Relaxed structures from a DFT study of Sn on B's site in BAs (F-43m)

They can include metastable forms and reference structures, such as a clean host or a free molecule. Learned potentials proposed many of the starting structures, and made any amorphous part.

A periodic cell (As128B127Sn, charge +1), relaxed in HSE06:
256
Lattice="-9.5425 9.5425 9.5425 9.5425 -9.5425 9.5425 9.5425 9.5425 -9.5425" pbc="T T T"
As 8.139 8.139 -8.14
B 9.545 7.09 -7.09
B 7.09 9.545 -7.09
As 8.345 5.915 -5.915
As 5.915 8.346 -5.915
B 4.769 4.77 -4.77
B 7.151 7.151 -4.757
B 9.545 4.742 -4.743
B 4.742 9.545 -4.743
As 3.577 3.578 -3.578
As 8.35 3.563 -3.563
As 13.111 3.583 -3.583
As 5.959 5.959 -3.569
As 10.733 5.961 -3.572
As 3.562 8.35 -3.563
As 8.347 8.347 -3.571
As 5.961 10.733 -3.572
As 3.583 13.111 -3.583
B 4.777 2.388 -2.389
B 9.543 2.377 -2.377
B 14.299 2.391 -2.391
B 2.388 4.777 -2.388
B 7.159 4.769 -2.382
B 11.924 4.773 -2.382
B 4.769 7.16 -2.382
B 9.542 7.156 -2.383
B 2.377 9.543 -2.377
B 7.156 9.542 -2.382
B 4.773 11.925 -2.382
B 2.391 14.299 -2.391
As 3.593 1.192 -1.192
As 8.351 1.189 -1.189
As 13.113 1.195 -1.195
As 1.192 3.594 -1.192
As 5.969 3.581 -1.191
As 10.733 3.578 -1.191
As 3.581 5.97 -1.191
As 8.35 5.964 -1.191
As 1.189 8.351 -1.189
As 5.964 8.351 -1.191
As 3.577 10.733 -1.191
As 1.195 13.114 -1.195
Sn 0 0 0
B 4.783 0 0
B 9.542 0 0
B 14.302 0 0
B 7.159 2.386 0
B 11.925 2.386 0
B 2.452 2.452 -0.002
B 0 4.783 0
B 4.799 4.8 -0.003
B 9.542 4.771 0
B 2.386 7.16 0
B 7.165 7.165 -0.001
B 0 9.542 0
B 4.771 9.542 0
B 2.386 11.925 0
B 0 14.302 0
As 3.593 -1.193 1.193
As 8.351 -1.19 1.19
As 13.113 -1.196 1.195
As 5.971 1.195 1.195
As 10.733 1.189 1.19
As 15.491 1.192 1.193
As -1.193 3.594 1.193
As 3.627 3.627 1.197
As 8.351 3.578 1.192
As 13.115 3.581 1.191
As 1.195 5.971 1.195
As 5.979 5.979 1.192
As 10.734 5.964 1.191
As -1.19 8.351 1.19
As 3.577 8.351 1.192
As 8.353 8.353 1.191
As 1.189 10.734 1.19
As 5.964 10.734 1.191
As -1.196 13.114 1.195
As 3.581 13.115 1.191
As 1.192 15.491 1.193
As 1.402 1.402 1.403
B 4.777 -2.389 2.389
B 9.543 -2.378 2.377
B 14.299 -2.391 2.391
B 7.159 -0.001 2.386
B 11.925 0 2.386
B 4.785 2.391 2.391
B 9.541 2.377 2.377
B 14.307 2.388 2.389
B -2.389 4.777 2.389
B 2.391 4.785 2.391
B 7.16 4.773 2.383
B 11.925 4.769 2.383
B -0.001 7.16 2.386
B 4.773 7.16 2.383
B 9.542 7.156 2.383
B -2.378 9.543 2.377
B 2.377 9.542 2.377
B 7.156 9.542 2.383
B 0 11.925 2.386
B 4.769 11.925 2.383
B -2.392 14.299 2.391
B 2.388 14.307 2.389
B 2.452 -0.003 2.452
B -0.003 2.452 2.452
As 3.577 -3.578 3.578
As 8.35 -3.563 3.563
As 13.111 -3.584 3.583
As 1.192 -1.193 3.594
As 5.969 -1.191 3.581
As 10.733 -1.192 3.578
As -1.193 1.192 3.594
As 3.627 1.196 3.627
As 8.351 1.191 3.578
As 13.115 1.191 3.581
As -3.578 3.578 3.578
As 1.196 3.627 3.627
As 5.973 3.583 3.583
As 10.734 3.563 3.563
As -1.191 5.97 3.581
As 3.583 5.973 3.583
As 8.351 5.961 3.573
As -3.563 8.35 3.563
As 1.191 8.351 3.578
As 5.961 8.351 3.573
As -1.192 10.733 3.578
As 3.562 10.734 3.563
As -3.584 13.111 3.583
As 1.19 13.115 3.581
B 9.545 -4.743 4.743
B 9.539 4.742 4.743
B -4.743 9.545 4.743
B 4.742 9.539 4.743
B 4.769 -4.77 4.77
B 2.388 -2.389 4.777
B 7.159 -2.383 4.769
B 11.924 -2.383 4.774
B 0 0 4.783
B 4.799 -0.003 4.8
B 9.542 0 4.771
B -2.389 2.388 4.777
B 2.391 2.391 4.785
B 7.16 2.382 4.774
B 11.925 2.382 4.769
B -4.77 4.77 4.77
B -0.003 4.8 4.8
B 4.772 4.772 4.773
B -2.383 7.16 4.769
B 2.382 7.16 4.774
B 7.153 7.154 4.765
B 0 9.542 4.771
B -2.383 11.925 4.774
B 2.382 11.925 4.769
As 8.345 -5.915 5.915
As 10.739 5.915 5.915
As -5.916 8.346 5.915
As 8.35 8.35 5.949
As 5.915 10.739 5.915
As 5.959 -3.569 5.959
As 10.733 -3.573 5.962
As 3.581 -1.191 5.97
As 8.35 -1.191 5.965
As 1.195 1.195 5.971
As 5.979 1.192 5.98
As 10.734 1.191 5.965
As -1.191 3.581 5.97
As 3.583 3.583 5.973
As 8.351 3.572 5.962
As -3.57 5.959 5.959
As 1.192 5.979 5.98
As 5.964 5.964 5.965
As -1.192 8.351 5.965
As 3.572 8.351 5.962
As -3.573 10.733 5.962
As 1.191 10.734 5.965
B 9.545 -7.091 7.09
B 9.539 7.09 7.09
B -7.091 9.545 7.09
B 7.09 9.54 7.09
B 7.151 -4.758 7.151
B 4.769 -2.383 7.16
B 9.542 -2.383 7.157
B 2.386 -0.001 7.16
B 7.165 -0.001 7.165
B -0.001 2.386 7.16
B 4.773 2.382 7.16
B 9.542 2.382 7.157
B -2.383 4.769 7.16
B 2.382 4.773 7.16
B 7.153 4.765 7.154
B -4.758 7.151 7.151
B -0.001 7.165 7.165
B 4.765 7.154 7.154
B -2.383 9.542 7.157
B 2.382 9.542 7.157
As 8.139 -8.14 8.14
As -8.14 8.14 8.14
As 5.915 -5.915 8.346
As 8.347 -3.572 8.347
As -5.916 5.915 8.346
As -3.572 8.347 8.347
As 3.562 -3.563 8.35
As 1.189 -1.19 8.351
As 5.964 -1.191 8.351
As -1.19 1.189 8.351
As 3.577 1.191 8.352
As 8.353 1.191 8.353
As -3.563 3.563 8.35
As 1.191 3.578 8.352
As 5.961 3.572 8.352
As 8.35 5.948 8.35
As -1.192 5.964 8.351
As 3.572 5.961 8.352
As 5.948 8.35 8.35
As 1.191 8.353 8.353
B 7.09 -7.091 9.545
B 4.742 -4.743 9.546
B 2.377 -2.378 9.543
B 7.156 -2.383 9.543
B 0 0 9.543
B 4.771 0 9.543
B -2.378 2.377 9.543
B 2.377 2.377 9.542
B 7.156 2.382 9.542
B -4.743 4.742 9.546
B 4.742 4.742 9.54
B 0 4.771 9.543
B -7.091 7.09 9.545
B 7.09 7.09 9.54
B -2.383 7.156 9.543
B 2.382 7.156 9.542
As 5.961 -3.573 10.734
As 3.577 -1.192 10.734
As 1.189 1.189 10.734
As 5.964 1.191 10.734
As -1.192 3.578 10.734
As 3.562 3.563 10.735
As 5.915 5.915 10.739
As -3.573 5.961 10.734
As 1.191 5.964 10.734
B 4.773 -2.383 11.925
B 2.386 0 11.925
B 0 2.386 11.925
B 4.769 2.382 11.925
B -2.383 4.773 11.925
B 2.382 4.769 11.925
As 3.583 -3.584 13.112
As 1.195 -1.196 13.114
As -1.196 1.195 13.114
As 3.581 1.191 13.115
As -3.584 3.583 13.112
As 1.19 3.581 13.115
B 2.391 -2.391 14.3
B 0 0 14.302
B -2.392 2.391 14.3
B 2.388 2.388 14.308
As 1.192 1.192 15.491

A periodic cell (As128B127Sn, charge +1), relaxed in DD-r2SCAN (10.7% exact exchange):
256
Lattice="-9.5469 9.5469 9.5469 9.5469 -9.5469 9.5469 9.5469 9.5469 -9.5469" pbc="T T T"
As 8.145 8.146 -8.146
B 9.548 7.094 -7.093
B 7.093 9.549 -7.093
As 8.349 5.918 -5.918
As 5.917 8.35 -5.918
B 4.771 4.772 -4.772
B 7.153 7.154 -4.758
B 9.548 4.745 -4.745
B 4.744 9.549 -4.745
As 3.578 3.58 -3.579
As 8.353 3.565 -3.564
As 13.116 3.585 -3.585
As 5.961 5.962 -3.57
As 10.737 5.964 -3.574
As 3.564 8.354 -3.564
As 8.35 8.351 -3.572
As 5.963 10.738 -3.574
As 3.584 13.118 -3.585
B 4.778 2.39 -2.389
B 9.546 2.379 -2.378
B 14.305 2.393 -2.392
B 2.389 4.78 -2.389
B 7.162 4.771 -2.383
B 11.929 4.776 -2.383
B 4.77 7.163 -2.383
B 9.546 7.16 -2.383
B 2.377 9.547 -2.378
B 7.159 9.547 -2.383
B 4.775 11.93 -2.383
B 2.391 14.306 -2.392
As 3.595 1.193 -1.193
As 8.354 1.19 -1.19
As 13.119 1.196 -1.195
As 1.192 3.596 -1.193
As 5.972 3.583 -1.191
As 10.737 3.58 -1.192
As 3.582 5.973 -1.191
As 8.354 5.967 -1.191
As 1.189 8.355 -1.19
As 5.966 8.355 -1.191
As 3.578 10.738 -1.192
As 1.195 13.12 -1.196
Sn -0.001 0 0
B 4.784 0 0
B 9.546 0 0
B 14.307 0 0
B 7.162 2.387 0
B 11.929 2.387 0.001
B 2.452 2.453 -0.001
B -0.001 4.785 0
B 4.8 4.802 -0.002
B 9.546 4.773 0.001
B 2.386 7.163 0
B 7.167 7.168 0
B -0.001 9.547 0
B 4.772 9.547 0
B 2.386 11.931 0.001
B -0.001 14.308 0
As 3.595 -1.193 1.193
As 8.354 -1.19 1.19
As 13.119 -1.196 1.196
As 5.973 1.196 1.196
As 10.738 1.19 1.19
As 15.497 1.193 1.194
As -1.194 3.596 1.194
As 3.628 3.629 1.198
As 8.354 3.58 1.193
As 13.12 3.583 1.192
As 1.195 5.974 1.196
As 5.981 5.982 1.193
As 10.738 5.968 1.192
As -1.191 8.355 1.19
As 3.578 8.355 1.192
As 8.356 8.357 1.192
As 1.189 10.739 1.19
As 5.966 10.739 1.192
As -1.197 13.12 1.196
As 3.582 13.121 1.192
As 1.192 15.498 1.193
As 1.4 1.401 1.401
B 4.779 -2.39 2.39
B 9.546 -2.379 2.379
B 14.305 -2.393 2.393
B 7.162 0 2.387
B 11.929 0 2.388
B 4.787 2.392 2.393
B 9.545 2.379 2.379
B 14.313 2.39 2.39
B -2.391 4.78 2.39
B 2.391 4.788 2.393
B 7.162 4.776 2.384
B 11.929 4.771 2.384
B -0.001 7.163 2.387
B 4.775 7.164 2.384
B 9.546 7.16 2.384
B -2.38 9.548 2.379
B 2.377 9.546 2.379
B 7.159 9.547 2.384
B -0.001 11.931 2.387
B 4.77 11.931 2.384
B -2.394 14.306 2.393
B 2.389 14.314 2.39
B 2.452 -0.002 2.454
B -0.003 2.453 2.454
As 3.578 -3.58 3.58
As 8.353 -3.565 3.565
As 13.116 -3.585 3.585
As 1.192 -1.193 3.596
As 5.972 -1.191 3.583
As 10.737 -1.192 3.58
As -1.194 1.193 3.596
As 3.628 1.197 3.629
As 8.354 1.192 3.58
As 13.12 1.191 3.583
As -3.581 3.58 3.58
As 1.196 3.629 3.629
As 5.975 3.585 3.585
As 10.739 3.565 3.565
As -1.193 5.973 3.583
As 3.584 5.976 3.585
As 8.354 5.964 3.575
As -3.566 8.354 3.565
As 1.191 8.355 3.58
As 5.963 8.356 3.575
As -1.193 10.739 3.58
As 3.564 10.74 3.565
As -3.586 13.118 3.585
As 1.19 13.121 3.583
B 9.548 -4.745 4.746
B 9.543 4.745 4.746
B -4.746 9.55 4.746
B 4.744 9.544 4.746
B 4.771 -4.772 4.772
B 2.389 -2.39 4.78
B 7.162 -2.383 4.771
B 11.929 -2.384 4.776
B -0.001 0 4.786
B 4.801 -0.003 4.802
B 9.546 0 4.774
B -2.391 2.39 4.78
B 2.391 2.392 4.788
B 7.162 2.384 4.776
B 11.929 2.383 4.772
B -4.773 4.772 4.772
B -0.004 4.802 4.802
B 4.774 4.775 4.775
B -2.385 7.163 4.772
B 2.383 7.164 4.776
B 7.156 7.157 4.768
B -0.001 9.547 4.774
B -2.385 11.93 4.776
B 2.382 11.931 4.772
As 8.349 -5.918 5.919
As 10.743 5.918 5.919
As -5.919 8.35 5.919
As 5.917 10.744 5.919
As 5.961 -3.571 5.962
As 10.737 -3.574 5.964
As 3.582 -1.192 5.973
As 8.354 -1.192 5.968
As 1.195 1.196 5.974
As 5.981 1.193 5.983
As 10.738 1.192 5.968
As -1.193 3.583 5.973
As 3.584 3.585 5.977
As 8.354 3.574 5.964
As -3.572 5.962 5.962
As 1.192 5.982 5.983
As 5.966 5.967 5.968
As -1.193 8.355 5.968
As 3.573 8.356 5.965
As 8.353 8.354 5.952
As -3.575 10.738 5.965
As 1.19 10.739 5.968
B 9.548 -7.094 7.094
B 9.544 7.094 7.094
B -7.095 9.549 7.094
B 7.093 9.545 7.094
B 7.153 -4.759 7.155
B 4.77 -2.383 7.164
B 9.546 -2.384 7.16
B 2.386 0 7.164
B 7.167 -0.001 7.169
B -0.001 2.387 7.164
B 4.775 2.384 7.164
B 9.546 2.384 7.16
B -2.385 4.771 7.164
B 2.383 4.776 7.164
B 7.156 4.767 7.157
B -4.76 7.155 7.155
B -0.002 7.168 7.169
B 4.766 7.157 7.157
B -2.385 9.547 7.16
B 2.382 9.547 7.16
As 8.145 -8.146 8.147
As -8.148 8.147 8.147
As 5.917 -5.918 8.35
As 3.564 -3.565 8.355
As 8.35 -3.573 8.351
As 1.189 -1.19 8.356
As 5.966 -1.192 8.355
As -1.191 1.19 8.356
As 3.578 1.192 8.356
As 8.356 1.192 8.357
As -3.566 3.565 8.355
As 1.191 3.579 8.356
As 5.963 3.574 8.356
As -5.919 5.918 8.35
As -1.193 5.967 8.355
As 3.573 5.964 8.356
As 8.353 5.951 8.354
As -3.574 8.351 8.352
As 1.191 8.357 8.357
As 5.95 8.354 8.354
B 7.093 -7.094 9.549
B 2.377 -2.379 9.548
B 7.159 -2.384 9.548
B -0.001 0 9.547
B 4.772 0 9.547
B -2.38 2.378 9.548
B 2.377 2.378 9.547
B 7.159 2.384 9.547
B -4.746 4.745 9.55
B 4.744 4.745 9.545
B -0.001 4.773 9.547
B -7.095 7.094 9.549
B 7.093 7.094 9.545
B -2.385 7.16 9.547
B 2.382 7.16 9.547
B 4.744 -4.745 9.55
As 5.963 -3.574 10.739
As 3.578 -1.192 10.739
As 1.189 1.19 10.739
As 5.966 1.192 10.739
As -1.193 3.579 10.739
As 3.564 3.565 10.74
As 5.917 5.918 10.744
As -3.575 5.964 10.739
As 1.19 5.967 10.739
B 4.775 -2.384 11.931
B 2.386 0 11.931
B -0.001 2.387 11.931
B 4.77 2.383 11.931
B -2.385 4.776 11.931
B 2.382 4.771 11.931
As 3.584 -3.585 13.118
As 1.195 -1.196 13.12
As -1.197 1.196 13.12
As 3.582 1.192 13.122
As -3.586 3.585 13.118
As 1.19 3.583 13.121
B 2.391 -2.392 14.306
B -0.001 0 14.309
B -2.394 2.393 14.306
B 2.389 2.39 14.315
As 1.192 1.193 15.498

A periodic cell (As128B127Sn, charge +1), relaxed in r2SCAN:
256
Lattice="-9.5691 9.5691 9.5691 9.5691 -9.5691 9.5691 9.5691 9.5691 -9.5691" pbc="T T T"
As 8.163 8.164 -8.164
B 9.57 7.11 -7.11
B 7.109 9.571 -7.11
As 8.368 5.932 -5.931
As 5.931 8.369 -5.931
B 4.782 4.783 -4.783
B 9.57 4.756 -4.756
B 7.17 7.171 -4.769
B 4.755 9.572 -4.756
As 3.587 3.588 -3.587
As 8.372 3.573 -3.572
As 13.147 3.593 -3.593
As 5.975 5.976 -3.578
As 10.762 5.978 -3.582
As 3.572 8.374 -3.573
As 8.369 8.37 -3.581
As 5.977 10.763 -3.582
As 3.592 13.148 -3.593
B 4.79 2.395 -2.395
B 9.568 2.384 -2.384
B 14.338 2.398 -2.398
B 2.394 4.791 -2.395
B 7.179 4.782 -2.388
B 11.957 4.787 -2.389
B 4.781 7.18 -2.389
B 9.568 7.176 -2.389
B 2.383 9.57 -2.384
B 7.175 9.569 -2.389
B 4.786 11.958 -2.389
B 2.397 14.339 -2.398
As 3.603 1.196 -1.195
As 8.373 1.193 -1.192
As 13.149 1.199 -1.198
As 1.195 3.604 -1.196
As 5.985 3.591 -1.194
As 10.762 3.588 -1.194
As 3.59 5.987 -1.194
As 8.373 5.981 -1.194
As 1.192 8.375 -1.192
As 5.98 8.374 -1.194
As 3.587 10.763 -1.195
As 1.198 13.15 -1.198
Sn -0.001 0 0
B 4.795 0 0
B 9.568 0 0
B 14.34 0 0
B 7.179 2.393 0
B 11.957 2.393 0.001
B 2.458 2.459 -0.001
B -0.001 4.797 0
B 4.812 4.813 -0.002
B 9.568 4.785 0
B 2.392 7.18 0
B 7.184 7.185 0
B -0.001 9.569 0
B 4.783 9.569 0
B 2.392 11.958 0
B -0.001 14.341 0
As 3.603 -1.196 1.196
As 8.373 -1.193 1.193
As 13.149 -1.199 1.199
As 5.987 1.199 1.199
As 10.763 1.193 1.193
As 15.533 1.196 1.196
As -1.197 3.604 1.196
As 3.636 3.637 1.2
As 8.374 3.588 1.195
As 13.15 3.591 1.195
As 1.197 5.988 1.199
As 5.995 5.996 1.196
As 10.763 5.981 1.195
As -1.194 8.375 1.193
As 3.587 8.375 1.195
As 8.375 8.376 1.195
As 1.192 10.764 1.193
As 5.98 10.764 1.195
As -1.2 13.15 1.199
As 3.59 13.152 1.194
As 1.195 15.534 1.196
As 1.404 1.405 1.405
B 4.79 -2.395 2.396
B 9.568 -2.384 2.384
B 14.338 -2.398 2.398
B 7.179 0 2.393
B 11.957 0 2.393
B 4.798 2.398 2.399
B 9.567 2.384 2.384
B 14.346 2.395 2.396
B -2.397 4.791 2.396
B 2.397 4.799 2.398
B 7.179 4.787 2.39
B 11.957 4.782 2.389
B -0.001 7.18 2.393
B 4.786 7.18 2.39
B 9.568 7.176 2.389
B -2.385 9.57 2.384
B 2.383 9.569 2.384
B 7.175 9.569 2.389
B -0.001 11.958 2.393
B 4.781 11.958 2.389
B -2.399 14.339 2.399
B 2.394 14.347 2.396
B 2.458 -0.002 2.46
B -0.003 2.459 2.46
As 3.587 -3.588 3.588
As 8.372 -3.573 3.573
As 13.147 -3.593 3.594
As 1.195 -1.196 3.605
As 5.986 -1.194 3.591
As 10.762 -1.195 3.588
As -1.197 1.196 3.605
As 3.636 1.2 3.638
As 8.374 1.195 3.588
As 13.15 1.194 3.591
As -3.589 3.588 3.588
As 1.199 3.637 3.638
As 5.989 3.593 3.594
As 10.763 3.573 3.573
As -1.195 5.987 3.591
As 3.592 5.99 3.594
As 8.374 5.978 3.583
As -3.574 8.374 3.573
As 1.194 8.375 3.588
As 5.977 8.375 3.583
As -1.196 10.763 3.588
As 3.572 10.765 3.573
As -3.595 13.148 3.594
As 1.193 13.152 3.591
B 4.782 -4.783 4.783
B 9.57 -4.756 4.756
B 2.394 -2.395 4.791
B 7.179 -2.389 4.783
B 11.957 -2.389 4.787
B -0.001 0 4.797
B 4.812 -0.002 4.813
B 9.568 0 4.785
B -2.397 2.395 4.791
B 2.397 2.398 4.8
B 7.179 2.389 4.787
B 11.957 2.389 4.783
B -4.784 4.783 4.783
B -0.004 4.813 4.813
B 4.785 4.786 4.786
B 9.565 4.756 4.757
B -2.39 7.18 4.783
B 2.388 7.18 4.787
B 7.172 7.174 4.779
B -4.757 9.572 4.757
B -0.001 9.569 4.785
B 4.755 9.567 4.756
B -2.39 11.958 4.787
B 2.388 11.958 4.783
As 8.368 -5.932 5.932
As 10.768 5.932 5.932
As -5.933 8.369 5.932
As 5.931 10.769 5.932
As 5.975 -3.579 5.976
As 10.762 -3.582 5.978
As 3.59 -1.194 5.987
As 8.373 -1.194 5.982
As 1.198 1.199 5.988
As 5.995 1.195 5.997
As 10.763 1.194 5.982
As -1.195 3.591 5.987
As 3.592 3.593 5.991
As 8.374 3.582 5.978
As -3.58 5.976 5.976
As 1.194 5.996 5.997
As 5.98 5.981 5.982
As -1.195 8.374 5.982
As 3.581 8.375 5.978
As 8.372 8.373 5.965
As -3.584 10.763 5.978
As 1.193 10.764 5.982
B 9.57 -7.11 7.11
B 9.566 7.11 7.11
B -7.111 9.571 7.11
B 7.109 9.567 7.11
B 7.17 -4.77 7.171
B 4.781 -2.389 7.18
B 9.568 -2.389 7.177
B 2.392 0 7.18
B 7.184 0 7.185
B -0.001 2.393 7.18
B 4.786 2.389 7.181
B 9.568 2.389 7.177
B -2.39 4.782 7.18
B 2.388 4.787 7.181
B 7.172 4.778 7.174
B -4.771 7.171 7.171
B -0.002 7.185 7.185
B 4.777 7.174 7.174
B -2.39 9.569 7.177
B 2.388 9.569 7.177
As 8.163 -8.164 8.165
As -8.166 8.164 8.165
As 5.931 -5.932 8.369
As 3.572 -3.573 8.374
As 8.369 -3.581 8.371
As 1.192 -1.193 8.375
As 5.98 -1.194 8.375
As -1.194 1.193 8.375
As 3.587 1.195 8.375
As 8.375 1.195 8.377
As -3.574 3.573 8.374
As 1.194 3.588 8.375
As 5.977 3.582 8.375
As -5.933 5.932 8.369
As -1.195 5.981 8.375
As 3.581 5.978 8.375
As 8.372 5.965 8.374
As -3.582 8.37 8.371
As 1.193 8.376 8.377
As 5.964 8.373 8.374
B 7.109 -7.11 9.571
B 4.755 -4.756 9.572
B 2.383 -2.384 9.57
B 7.175 -2.389 9.57
B -0.001 0 9.569
B 4.783 0 9.57
B -2.385 2.384 9.57
B 2.383 2.384 9.569
B 7.175 2.389 9.569
B -4.757 4.756 9.572
B -0.001 4.785 9.569
B 4.755 4.756 9.567
B -7.111 7.11 9.571
B 7.109 7.11 9.568
B -2.39 7.176 9.57
B 2.388 7.176 9.569
As 5.977 -3.582 10.764
As 3.587 -1.195 10.764
As 1.192 1.193 10.764
As 5.98 1.194 10.764
As -1.196 3.588 10.764
As 3.572 3.573 10.765
As 5.931 5.932 10.77
As -3.584 5.978 10.764
As 1.193 5.981 10.764
B 4.786 -2.389 11.958
B 2.392 0 11.959
B -0.001 2.393 11.959
B 4.781 2.389 11.959
B -2.39 4.787 11.958
B 2.388 4.782 11.959
As 3.592 -3.593 13.148
As -3.595 3.593 13.148
As 1.197 -1.199 13.151
As -1.2 1.199 13.151
As 3.59 1.194 13.152
As 1.193 3.591 13.152
B 2.397 -2.398 14.339
B -0.001 0 14.342
B -2.399 2.398 14.339
B 2.394 2.395 14.348
As 1.195 1.196 15.534
